A neutral missing Pd atom in B2 PdAl (simulation box of 32 atoms) was studied in DFT-PBEsol, where its average outward displacement of the defect's nearest neighbors equals -0.069 angstrom and its maximum host-atom displacement Δr_max equals 0.069 angstrom.